Computed values

r²SCAN predicts that a Ga atom (neighbours O at 1.81, 1.83, 1.85 and 1.86 Å; nearest metal Zn at 3.05 Å; 4.11 Å from the defect) at an O vacancy (charge +1; the missing O was bonded to 2 Ga and 1 Zn; nearest metals Ga at 1.9 Å, Zn at 2.2 Å, Ga at 2.9 Å, Ga at 3.0 Å and Ga at 3.6 Å) in Ga-Zn-O in the amorphous phase (Ga:Zn at. ratio 1:1) (remark: a learned potential made the glass; this form is never the stable one in HSE06) has a s-orbital spin population in the atom's PAW sphere of -0.001 electrons, a p-electron spin moment of the atom within its PAW sphere of -0.002 electrons and a net spin of d character in the atom's projector augmented-wave sphere of 0.001 electrons.
HSE gives C_Te in free-standing monolayer 2H-MoTe2 (remark: such values missed their lab check) a (1+/0) level relative to the valence band maximum of -0.14 eV, a (1+/0) level's depth below the conduction band minimum of 1.71 eV, a vacuum-referenced (+1/0) charge transition level of -5.35 eV, a (0/1−) level relative to the valence band maximum of 1.15 eV, a (0/1−) level's depth below the conduction band minimum of 0.42 eV and a vacuum-referenced (0/-1) charge transition level of -4.07 eV.
PBE0-D3(BJ)/SMD//B3LYP-D4 predicts that the cleavage of the Si–O bond by aqueous OH⁻ in the Si(OSiH3)2(OH)-OSiH3 cluster model of SiO2 (associative pathway, 3 additional explicit waters, etchant concentration 1 mol/L) (remark: this method missed its lab check; the change with temperature is unreliable) has a log10 of the Eyring rate constant per bond (s⁻¹) at 80 °C and 1 M etchant of 1.3.
ωB97M-V//r2SCAN+rVV10 gives Al(NEt2)3 adsorbed on α-cristobalite SiO2(101) with 4.9 single silanols per nm² (molecular adsorption, coverage 0.61 nm⁻²) (remark: the same calculation in r2SCAN+rVV10 missed its lab check; counts from the monomer, though the vapour can be largely dimers; at best metastable, as a reacted form is lower in r2SCAN+rVV10) an Ead (negative values indicate attraction to the surface) of -1.53 eV.
harmonic transition-state theory on optB88-vdW//rev-vdW-DF2 predicts that the elementary step *EtCp + *O → *cyclo[C(CHCH3)CHCHCHCH] + *OH over Ir(111) (remark: the same calculation in rev-vdW-DF2 missed its lab check on barriers; the barrier may be too low, as DFT didn't follow the whole path) has a common logarithm of the rate constant of the forward reaction in s⁻¹ per site, at 200 °C and unit coverages of 2.9, a common logarithm of the rate constant of the forward reaction in s⁻¹ per site, at 300 °C and unit coverages of 4.7, a common logarithm of the rate constant of the forward reaction in s⁻¹ per site, at 400 °C and unit coverages of 6.0 and a log10 of the reverse rate coefficient in s⁻¹ per surface site at 300 °C, for unit coverages of the reacting species of 2.6.
r2SCAN + defect scattering theory predicts that an interstitial N atom (N(i)) in Al3Ta in No. 139 (D0_22 structure) (remark: not checked against measurements; only the initial slope, as a whole at.% may add far less; spin-orbit coupling would change it) has a direction-averaged residual resistivity per atomic percent in the dilute limit of 46.1 μΩ cm per at.%, a Δρ0,a/c in the dilute limit of 17.5 μΩ cm per at.% and a specific residual resistivity along the c axis (dilute limit) of 103 μΩ cm per at.%.
rev-vdW-DF2 predicts that splitting of CH2OH* into co-products CH2* and OH* on the (10-15) face of ruthenium (remark: this method missed its lab check) has an Ea from the adsorbed reactant of 0.55 eV.
r2SCAN+rVV10 gives the removal of one surface atom as Cu(g) on Cu(111) + 18.2 Cl/nm² (adsorbed on the bare surface) (0.66 nm^2 surface supercell) (remark: not checked against measurements; a rebuilt layer, which a real surface needn't reach; an upper bound; r2SCAN+rVV10's magnetism here may be an artefact) a ΔE_removal at the most favorable site found, with any ligands drawn from the surface of 3.98 eV.
HSE06 on r2SCAN geometries predicts that an O atom (bonded to 1 In and 2 Ga at 1.81 to 2.38 Å) in amorphous oxide with a metal composition of In:Ga:Zn = 1:2:1 (undefected host, quenched structure no. 3) (remark: such values missed their lab check; a learned potential made the glass) has a ¹⁷O C_Q of 5.93 MHz.
ωB97M-V/SMD//B3LYP-D4 predicts that the intermediate in the aqueous cleavage of the Si-Ge bond of Si(GeH3)(OH)2-GeH3 (a cluster model of SiGe) by acid hydrolysis with H3O⁺ (3 further explicit waters, etchant at 1 mol/L, direct path with no adduct; at this point: with the bond broken and a new group on the center) has an IAO charge on the central Si atom of 1.57 e and an intrinsic atomic orbital (IAO) charge of the departing germanium of -0.32 e.
r2SCAN-D4//ωB97X-D3(BJ) predicts that the gas-phase dissociation HfF(NMe2)3 → Hf(NMe2)3 + F (remark: not checked against measurements) has a bond strength (BDE, 0 K) of 7.04 eV.
one-shot HSE06 on r2SCAN+rVV10 orbitals and geometries predicts that a free-standing (101) film of 8 cation layers cut from polar orthorhombic (Pca21) HfO2 (polar axis c, with 2 H2O taken up on each face and 1 × (H⁺ taken off on the positive face and H⁺ added on the negative face) per 36 Å² cell) (remark: this method missed its lab check; sensitive to the arrangement of H; the k-mesh can miss a band edge) has a depth of the bulk valence band maximum below the vacuum level of the positive polar face of 7.70 eV and an ionisation energy from the bulk band edge (polarisation's negative face) of 6.23 eV.
r²SCAN predicts that slip on (001) with slip vector [100] in NiSi2 in No. 225 (glide plane in the 1.35 Å interlayer gap) (remark: not checked against measurements) has a γus (normal and lateral relaxation) of 1595 mJ/m² and a fractional slip displacement at the energy maximum, with lateral as well as normal relaxation of 0.38.
LAK on r2SCAN geometries predicts that an O atom (bonded to 1 In, 1 Ga and 2 Zn; 2.62 Å from the defect) at interstitial H (charge -1; as H on metal; nearest metals Zn at 1.7 Å, Ga at 1.8 Å, In at 2.6 Å, Ga at 3.2 Å and Zn at 3.2 Å) in amorphous In-Ga-Zn oxide (In:Ga:Zn = 3:1:2) (remark: such values missed their lab check; a learned potential made the glass; usually not the lowest form at this charge) has a ¹⁷O C_Q of 2.58 MHz.
r2SCAN+rVV10//rev-vdW-DF2 gives CH3N_ads → CH2N_ads + H_ads on silicon-terminated tetragonal WSi2(112) (remark: the same calculation in rev-vdW-DF2 missed its lab check; the surface itself rearranges) an Ea from the adsorbed reactant of 1.43 eV.
r²SCAN gives an O atom (bonded to 2 In, 1 Ga and 1 Zn at 1.86 to 2.44 Å) in amorphous oxide with a metal composition of In:Ga:Zn = 3:2:1 (undefected host, quenched structure no. 2) (remark: such values missed their lab check; a learned potential made the glass) a ¹⁷O C_Q of -3.73 MHz and an EFG tensor asymmetry of 0.20.
LC-ωPBE-D3(BJ)/SMD//B3LYP-D4 with no outer waters and a literature proton hydration energy predicts that the reaction of [PtCl(OH)5]²⁻ with Cl⁻ and H⁺ in water to give [PtCl2(OH)4]²⁻ and H2O (remark: not checked against measurements, and ωB97M-V/SMD's mean absolute error on binding constants is 8.1 log units) has a log Keq at 25 °C of 16.4.
r2SCAN+rVV10//rev-vdW-DF2 predicts that the reaction Hf(N(CH3)2)(Cp)* → Hf(Cp)* + N(CH3)2* on Si-terminated HfSi(210) (axes b < c < a) (remark: this method puts whole depositions too far uphill) has a ΔE of reaction with adsorbates at infinite separation of 1.18 eV.
r2SCAN+rVV10 gives wz-AlN with a cation-site Sc concentration of 33.3% ((0001) thin film under +2% biaxial strain, one quasirandom Al32Sc16N48 supercell) an average Bader charge of Al of 2.49 e, an average Bader charge of Sc of 1.89 e and an average Bader charge of N of -2.29 e.
GGA-PBEsol gives the (112) symmetric tilt grain boundary about the [1-10] axis in θ-CuAl2, with Co replacing Al (with 1.21 solute atoms per square nanometre) (remark: not checked against measurements; may include another fault beside the boundary; a lower structure may exist; a lower, rearranged form isn't counted) a lowest segregation energy relative to the same kind of site in bulk CuAl2 (negative if bound) of -1.36 eV.
RPBE predicts that diffusion of the Al self-interstitial along the Σ7 (321)[-111] symmetric tilt grain boundary in CsCl-type RuAl (remark: not checked against measurements; a path might leave an antisite behind; may depend on the cell's width; the defect's lowest form includes an antisite, and might come apart) has a lowest-direction migration energy relative to bulk of 0.57 eV and a migration barrier in the easiest direction minus the bulk's, plus the segregation energy of -3.25 eV.
r²SCAN predicts that cleavage along the (100) plane of AlRh in No. 221 (fracture surfaces ending in Al and Rh layers respectively, originally 1.49 Å apart) (remark: r2SCAN probably overstates the clean faces' magnetism) has a cohesive stress at a rigid separation of 1.05 Å of 30.5 GPa, a cohesive stress at a rigid separation of 1.4 Å of 23.8 GPa, a cohesive stress at a rigid separation of 1.9 Å of 15.5 GPa, a cohesive stress at a rigid separation of 2.6 Å of 8.09 GPa and a cohesive stress at a rigid separation of 3.6 Å of 2.34 GPa.
HISS predicts that an O vacancy near the interface of Al2O3 on Al0.25Ga0.75N(0001) (3.6 Å into the amorphous Al2O3 from interface 1, the Ga face, (0001), of Al0.25Ga0.75N against Al2O3, at a site bonded to 3 Al) (remark: one site in one model; includes a wider rearrangement of the stack; not converged with the cell's size; a lower structure may be missing; the same calculation in HSE06 missed its lab check) has a Hubbard U of the defect level, U_eff, with q = +1 as the middle charge state of 0.03 eV.
r2SCAN-D4//ωB97X-D3(BJ) predicts that the gas-phase electron-impact dissociative ionization As(SH)2 + e⁻ → SH⁺ + As(SH) + 2e⁻ (remark: not checked against measurements) has a 0 K thermochemical threshold energy of 12.93 eV.
r2SCAN+rVV10 gives the ligand transfer O* + CCl4 → O-CCl3* + Cl*, which hands Cl to a top Mo atom (originally bonded to 6 O) on bare alpha-MoO3(010) (1.29 nm^2 surface supercell) (remark: the slab may be too thin) a zero-point energy change upon adsorption prior to reaction of 0.01 eV and a change in zero-point energy from the separated reactants to the product of 0.05 eV.
HSE predicts that regular Zn-O bonding site near the all-amorphous interface of Al2O3 on In3GaZn2O8 (0.6 Å into the amorphous In3GaZn2O8 from interface 2, total charge 0, reaction: Zn-O + H2 → Zn-H + H-O) (remark: one path at one site in one model; may include a change elsewhere in the stack; not checked against measurements) has a transition-state energy, ETS, with the bare neutral site and H2 in the gas phase as the energy zero of 1.87 eV and a ΔEFS vs. neutral site + H2(g) of 0.70 eV.
PBEsol + Boltzmann transport with a constant mean free path predicts that Cu3Sn in No. 194 (r²SCAN geometry) (remark: not checked against measurements) has a transverse orbital magnetoresistance ratio averaged over three axes for field times mean free path of 100 T nm of 3.0 %, a transverse orbital magnetoresistance ratio averaged over three axes for field times mean free path of 1000 T nm of 55 %, a three-axis-averaged longitudinal orbital magnetoresistance at Bλ = 100 T·nm of 1.5 % and a three-axis-averaged longitudinal orbital magnetoresistance at Bλ = 1000 T·nm of 28 %.
ωB97M-V//ωB97X-D3(BJ) predicts that the reaction TiH2Cl⁺(g, rearranged) → TiHCl⁺(g) + H(g) (remark: not checked against measurements) has a D(0 K) of 2.90 eV.
ωB97M-V//ωB97X-D3(BJ) predicts that dissociative electron capture by gaseous CFI3 to give CFI2⁻ and atomic iodine (remark: not checked against measurements) has a 0 K thermochemical threshold energy of -0.70 eV.
LAK on r2SCAN geometries gives a Ga atom (bonded to 4 O at 1.81 to 1.98 Å) in amorphous In-Ga-Zn oxide (In:Ga:Zn = 1:1:4) (defect-free, quenched sample 2) (remark: such values missed their lab check; a learned potential made the glass; the sign means little, as η is near 1) a ⁷¹Ga C_Q of -23.7 MHz.
HSE06 on r2SCAN+rVV10 geometries predicts that Ca and Ti co-doped wurtzite GaN (4.17% and 4.17% of cation sites, respectively) (cell and ions relaxed to zero stress, single Ga44Ca2Ti2N48 SQS cell) (remark: this method missed its lab check) has a calculated energy gap (counting any defect levels) of 3.26 eV.
RPBE predicts that an interstitial F atom (F(i)) in Co in No. 225 (ferromagnetic host, most favorable position, fluorine adjacent to 4 cobalt atoms, supplied by HF giving off H2) (remark: not checked against measurements) has a solution energy E_sol excluding zero-point energy of 4.08 eV and a ZPE-corrected solution energy of 4.05 eV.